{"compound": "CsKCdSn", "space_group": "Amm2, No. 38", "system": "V_{Sn}^{0} (site 1 of 2), 32-atom supercell", "method": "r2SCAN+D3(BJ)", "calculated occupied-unoccupied gap [eV]": 0.000}